Simulation summary

OH-terminated amorphous SiO2 (4.1 OH nm⁻²), band of the antisymmetric Hf-O stretch of O bonded to C and Hf (mixed with the O-C stretch of CH3 bonded to O; one mode per cell) at the reacting site before the step O-H* + O-Hf(OMe)3* → (O)2Hf(OMe)2* + MeOH (earlier: Hf(OMe)4 monomer binds at O-H and loses OMe as MeOH), 1.5 nm² surface cell; PBEsol (remark: not checked against measurements; one small patch, and a learned potential made the glass; less sure, as it couples to atoms that were held); IR intensity per cell with the field normal to the surface 19 km/mol
4H-SiC (11-20), clean, P atom (in PH2; bonded to 2 H, and to C of the surface) of reacted PH3 (split into PH2 (on C) and H (on Si)), coverage 0.93 × 10¹⁴ cm⁻²; r2SCAN ΔSCF on r2SCAN+rVV10 geometries (remark: not checked against measurements; other products may be lower); P 2p3/2 BE shift from P with 3 bonded H neighbors in PH3 vapor -0.44 eV; initial-state contribution to the phosphorus 2p3/2 chemical shift from phosphorus with 3 bonded hydrogen neighbours in PH3 vapour 2.42 eV; final-state contribution to the P 2p3/2 core-level shift relative to P bonded to 3 H in gas-phase PH3 -2.86 eV
cubic Sc2O3, F-F pair (F(O)–F(O)), lowest-energy structure taken separately for each charge; HSE06 (remark: the supercell may bias an open shell's anisotropy; not checked against measurements); minimum dE_f/dε over defect orientations for biaxial tensile strain in the (001) plane, q = -1, E_F at the VBM -122 meV/%; max. slope of formation energy vs. (001) biaxial tensile strain across orientational variants of the defect, q = -1, E_F = VBM -70 meV/%; strain sensitivity of the defect formation energy under [110] uniaxial tensile stress, signed minimum over orientations (q = -1, Fermi level at VBM) -75 meV/%; formation energy change per unit tensile strain under [110] uniaxial stress, highest value over orientations, q = -1, E_F at the valence band maximum -18 meV/%
O interstitial near the amorphous Al2O3/amorphous SiO2 interface, 0.9 Å inside a-Al2O3 from interface 2, Al coordination number 4 (q = +2) and 4 (q = -2); HSE06 (remark: one site in one model; the defect moves or rebonds away from this site); net spin polarization N↑ − N↓ in charge state +2 0.00 Bohr magnetons; nearest-neighbour distance of the O atom (O–Al), q = +2 1.797 angstrom; partial charge of the oxygen atom from intrinsic atomic orbitals, charge state +2 -0.87 e
gaseous Sr(C5Me5)2, name: bis(pentamethylcyclopentadienyl)strontium; binary-encounter-Bethe (BEB) theory on G0W0 levels//ωB97X-D3(BJ) (remark: not checked against measurements); rate coefficient for ionization by electron impact (Maxwell–Boltzmann distribution, k_BT_e = 2 eV) 3.9e-15 m³/s; rate coefficient for ionization by electron impact (Maxwell–Boltzmann distribution, k_BT_e = 3 eV) 2.1e-14 m³/s; rate coefficient for ionization by electron impact (Maxwell–Boltzmann distribution, k_BT_e = 5 eV) 1.1e-13 m³/s; rate coefficient for ionization by electron impact (Maxwell–Boltzmann distribution, k_BT_e = 10 eV) 4.7e-13 m³/s
β-Si3N4(10-10) with 4.5 NH2 and 4.5 NH per nm², after replacing 3.0 NH2 per nm² by F, 1.32 nm² supercell; r2SCAN+rVV10 (remark: from a provisional projection); pre-modification mean ICOHP of the back bonds to N that survive, at surface Si that becomes bonded to 1 added F -8.15 eV; back-bond strength as mean ICOHP after modification, intact Si–N bonds of surface Si bonded to 1 added F -8.49 eV
C on Si's site near the interface of nitrided SiO2 on 4H-SiC(11-20), 6.8 Å into the 4H-SiC from interface 1, at a site bonded to 4 C, Fermi level at the VBM of 4H-SiC, against graphite and Si; HSE06 (remark: one site in one model; not checked against measurements); ΔH_f (q = 0) 3.75 eV
hydroxylated anatase TiO2(001), with 4.7 terminal OH per nm², S atom (bonded to H and C, and to Ti of the surface) of intact adsorbed MeSH, coverage 0.78 per nm²; PBEsol ΔSCF on r2SCAN+rVV10 geometries (remark: not checked against measurements; the real surface's full reconstruction is left out); core-level S 2p3/2 binding-energy shift (relative to S bonded to H and C in gaseous MeSH) -0.31 eV
the reaction SiClI2* → SiI2* + Cl* on Mo/Si-terminated tetragonal MoSi2(110); optB88-vdW//rev-vdW-DF2 (remark: not checked against measurements); ΔE_r (each adsorbed species calculated separately) 0.00 eV
diamond cubic Si [Fd-3m], Au on Si's site next to Se on Si's site, charge 0, spin 1/2, about Cs symmetry, nucleus: Si with 4 Si at 2.35 to 2.36 Å, 5.82 Å from the atom with the most spin, mean of 2 alike; r2SCAN on HSE06 geometries (remark: sensitive to the k-mesh); spin density integrated over the atom's Voronoi cell 0.015 electrons
bixbyite In2O3 [Ia-3, no. 206], O-H pair (O(i)–H(i)), spin-polarized, total moment 1 μB at charge state +2 and 0 μB at charge state +1, not the lowest-energy structure but a metastable one at charge state +2; r²SCAN (remark: the pair isn't bound at some charges; one charge would lose its carrier to a band; such energies were too low in their lab check); photon energy of vertical emission on electron capture at charge +2, if radiative 0.96 eV
aqueous conversion of [MoO(C6H5O7)(H2O)2] (distorted octahedral, doublet, ligand bound by 1 alcohol O and 2 carboxyl O, protonated at carboxyl O) to [MoO(C6H6O7)(OH)(H2O)] (octahedral, doublet, ligand bound by 1 alcohol OH and 2 carboxyl O, protonated at carboxyl O and coordinated alcohol O), balanced by liquid water; ligand, in any protonation state: citrate; ωB97M-V/SMD//B3LYP-D4 with no outer waters (remark: not checked against measurements); standard ΔG at 25 °C 0.2 kJ mol⁻¹
bare (111)-oriented nickel surface, ordered monolayer of the amine C6H7N (R-NH2 → RNH2*, R = phenyl), 2-molecule cell, 3.85 molecules/nm²; optB88-vdW on rev-vdW-DF2 geometries (remark: not checked against measurements); grafting energy per molecule from the vapour onto the ungrafted surface (favourable when negative) -1.24 eV
clean amorphous HfO2 surface, Br atom (bonded to Hf of the surface) of reacted HBr (split into Br (on Hf) and H (on O)), coverage 0.84 × 10¹⁴ cm⁻²; HSE06 ΔSCF on r2SCAN+rVV10 geometries (remark: its lab check passed, but had no case like this; one small patch, and a learned potential made the glass; other products may be lower); Br 3d5/2 core ionization energy (relative to the vacuum level of the surface with no adsorbate, calibrated using one experimental peak) 73.89 eV
HfZrO4 [Pc], Mn on Hf's site, polar orthorhombic phase, Hf and Zr in alternate (001) planes, charge 0, spin 3/2, about C1 symmetry, nucleus: Zr with 7 O at 2.03 to 2.31 Å, 3.38 Å from the atom with the most spin; PBEsol on HSE06 geometries (remark: hardly checked against measurements for such a metal; the isotropic part lacks core polarization); ⁹¹Zr anisotropic hyperfine coupling constant b (A∥ = a + 2b) -0.44 MHz
antipolar Pbca HfO2 (001) slab in vacuum (6 cation layers), (hkl) on the 10.0 × 5.2 × 5.0 Å cell, no adsorbates, 1 Ti replacing Hf per 52 Å² in-plane cell, dopants in the mid-film layers; r2SCAN+rVV10 (remark: not checked against measurements); average bond-vector distortion on doping, cation layer 1 from the surface, two-face average 0.02 angstrom; average bond-vector distortion on doping, cation layer 2 from the surface, two-face average 0.03 angstrom; average bond-vector distortion on doping, cation layer 3 from the surface, two-face average 0.04 angstrom
non-crystalline In-Ga oxide of metal composition In:Ga = 1:1, Ga atom (with a share of the trapped electrons; neighbours O at 1.89, 1.91, 2.06 and 2.08 Å; nearest metal In at 2.75 Å; 1.75 Å from the defect) at an O vacancy (charge 0; the missing O was bonded to 1 In and 2 Ga; nearest metals In at 1.5 Å, Ga at 1.8 Å, Ga at 2.5 Å, Ga at 3.0 Å and Ga at 3.6 Å); LAK on r2SCAN geometries (remark: such values missed their lab check; a learned potential made the glass; the sign means little, as η is near 1); ⁷¹Ga C_Q -21.8 MHz; η (EFG) 0.95
isolated Co adatom on Cu(100) covered with 0.25 ML of N; PBEsol (remark: not checked against measurements; the adatom is metastable, as it's lower once it enters or rearranges the surface; the added element's arrangement is assumed); adatom migration barrier for hopping in the most favourable direction 0.364 eV
bare (110)-oriented molybdenum surface, O atom (bonded to C, and to Mo of the surface; one of 2 alike) of intact adsorbed dicobalt hexacarbonyl tert-butylacetylene, coverage 0.65 × 10¹⁴ cm⁻²; RPBE ΔSCF on r2SCAN+rVV10 geometries (remark: its lab check passed, but had no case like this; partly dissociated, with a bond stretched by over 18%); binding energy of the O 1s photoemission line (zero at the Fermi level, calibrated using one measured line) 530.74 eV
substitutional S on the Cu sublattice at the (211) twin boundary of θ-CuAl2, solute concentration per unit boundary area: 1.36 nm⁻²; RPBE (remark: not checked against measurements; may include another fault beside the boundary); ΔE_seg, most stable site, referenced to the like site in bulk CuAl2 (negative for binding) -0.46 eV
α-quartz GeO2 [P3_121, no. 152], Y incorporated on the Ge sublattice (Y(Ge)), charge state +2, total spin 3/2, approximate point group C1; DD-PBE0 on HSE06 geometries (remark: a lower, rearranged state exists; a state with opposed spins is lower; the ground state is unsure); spin population summed over all Ge atoms -0.03 electrons; spin population summed over all O atoms 3.04 electrons; spin population summed over all Y atoms -0.01 electrons
CrF3(01-12) at its fivefold site, reaction Cr(CH3)2* + F* + CH4(g) → Cr(CH3)3* + HF(g) at a top Cr atom (originally bonded to 5 F), 1.27 nm² supercell; HSE06-D3(BJ)//r2SCAN+rVV10 (remark: not checked against measurements; a state may be metastable; includes a rearrangement of the surface); energy of reaction for ligand uptake 3.52 eV
V_GaH_2 complex near the Al2O3/GaN(0001) interface, 3.4 Å into the GaN from its (0001) gallium-face interface with Al2O3 (interface 1); HSE06 (remark: one site in one model); net spin polarization N↑ − N↓ in charge state 0 1 Bohr magnetons; largest atomic Hirshfeld spin population, on N, charge state 0 0.74 Bohr magnetons
V_OH defect (one H inside an O vacancy) in a-Al-Sn-Zn-O with Al:Sn:Zn = 1:2:4; HSE06 (relaxed in HSE06) (remark: a learned potential made the glass; not checked against measurements; the RPA puts such levels lower in energy; some of its traps are shallow in r2SCAN, and may ionise in a larger cell; at some sites another trap is over 1 eV lower); std. dev. of the charge-state transition level ε(+1/-1) over sites 0.34 eV; standard deviation of the (+1/-1) charge transition level over sites, after any downhill hop in each charge state 0.32 eV
InAl3As4 [P-43m, no. 215], Cu incorporated on the Al sublattice (Cu(Al)), ordered alloy; r²SCAN (remark: this charge state isn't settled); Bader charge on Cu for defect charge state q = 0 0.32 e
non-crystalline In–Ga–Zn oxide with [In]:[Ga]:[Zn] = 1:1:4, O atom (bonded to 1 In, 1 Ga and 1 Zn; to 1 In, 1 Ga and 2 Zn without the defect; 3.20 Å from the defect) at interstitial H (charge -1; as a hydroxyl; nearest metals Zn at 2.3 Å, Zn at 2.5 Å, Zn at 2.5 Å, Zn at 2.6 Å and Ga at 2.9 Å); LAK on r2SCAN geometries (remark: such values missed their lab check; a learned potential made the glass; it may ionize in a larger cell; metals trap two of the electrons, and in HSE06 such forms are almost never as stable as charge +1; includes a lasting rearrangement of the glass); ¹⁷O C_Q 4.36 MHz
O vacancy with 2 Al in place of Hf and Zr beside it near the interface of orthorhombic Hf0.5Zr0.5O2(100) on amorphous SiO2, located 0.3 Å inside the orthorhombic Hf0.5Zr0.5O2 layer from interface 1; HSE06 (remark: one site in one model; involves a charge at which the stack's own anions bond to each other; this method missed its lab check); position of the +2/0 level above the valence-band top of orthorhombic Hf0.5Zr0.5O2 1.53 eV
P21/c Hf0.5Zr0.5O2 with 6.25% of the cations replaced by Tm, charge-balanced by O vacancies at 1.56% site concentration, stress-free, Hf15Zr15Tm2O63 SQS supercell, one configuration; HSE06 on r2SCAN+rVV10 geometries (remark: not checked against measurements); energy above the polar orthorhombic phase (Pca2_1) -59.6 meV per formula unit
reaction O2* → 2 O* on Al/Cu-terminated η2-CuAl(001) (axes b < c < a); r2SCAN+rVV10//rev-vdW-DF2 (remark: the same calculation in rev-vdW-DF2 missed its lab check; the saddle has no imaginary mode on a rigid slab; it probably has a faster way to split; the saddle is mainly another motion than the bond's breaking); E_TS − E_IS, with the adsorbed reactant as initial state 0.06 eV; apparent activation energy relative to the gas-phase reactant -3.24 eV
wurtzite AlN [P63mc], Sc on Al's site next to a vacancy of N, charge +1, atom: Al with 3 N at 1.85 to 1.88 Å, 1.9 Å from the defect; r2SCAN ΔSCF (remark: such values missed their lab check, which had only other elements); Al 2p XPS chemical shift relative to the defect-free host 0.59 eV; Al 2p initial-state CLS vs. defect-free bulk 1.01 eV; final-state term of the Al 2p CLS (referenced to the defect-free bulk) -0.42 eV
shorted metal-ferroelectric-metal structure of Pca2_1 Hf0.5Zr0.5O2(001) with Ti-terminated TiN(111) as top and bottom electrodes, 8 cation planes thick, ordered alloy, rock-salt TiN strained to fit the film, abrupt single-domain model, polarization counted from cubic fluorite, polarized from bottom to top, with one added H atom between cation planes 5 and 6 from the bottom, one per 79 Å², neutral cell, planes counted from the interface that the polarization points away from; r2SCAN+rVV10 (remark: not checked against measurements; the film became distorted at an interface); out-of-plane polar cation–anion displacement in cation layer 2 0.27 angstrom; out-of-plane polar cation–anion displacement in cation layer 3 0.28 angstrom; out-of-plane polar cation–anion displacement in cation layer 4 0.29 angstrom; out-of-plane polar cation–anion displacement in cation layer 5 0.29 angstrom; out-of-plane polar cation–anion displacement in cation layer 6 0.23 angstrom; out-of-plane polar cation–anion displacement in cation layer 7 0.14 angstrom
second saddle point along the reaction path for In–N bond rupture by HCl in water-solvated In(OH)2(H2O)-NHIn(OH)2(H2O) (cluster model for InN), 3 further explicit waters, etchant at 1 mol/L, its parts already together, a path on which the metal first binds the new group; at this point: In-N breaks and H transfer; ωB97M-V/SMD//B3LYP-D4; WBI(In–N_leaving) 0.12; IAO atomic charge at the In centre 1.44 e; intrinsic atomic orbital (IAO) charge of the departing nitrogen -1.02 e